{"compound": "AgTeSe₂", "space_group": "Pmn2₁", "method": "r²SCAN+rVV10", "bulk modulus [GPa]": 29}
{"compound": "Y6AuZn5", "space_group": "Cmmm", "method": "DFT (r2SCAN)", "bulk modulus [GPa]": 70}
{"compound": "CoPd₄Pt₅", "space_group": "P4/mmm", "method": "DFT (r2SCAN)", "bulk modulus [GPa]": 224}
{"compound": "Pd₆InSb", "space_group": "P6̄m2", "method": "DFT (r2SCAN)", "bulk modulus [GPa]": 163}
{"compound": "MgZnSi₂O₆", "space_group": "C2/c", "method": "DFT (r2SCAN)", "bulk modulus [GPa]": 100}
{"compound": "barium manganese tetrafluoride", "space_group": "Cmc2₁", "method": "r²SCAN+U", "bulk modulus [GPa]": 58}
{"compound": "Cr₂FeIrN", "space_group": "Pmm2", "method": "DFT (r2SCAN)", "bulk modulus [GPa]": 190}
{"compound": "ZrCu₂Ga₂", "space_group": "I4/mmm", "method": "DFT (r2SCAN)", "bulk modulus [GPa]": 131}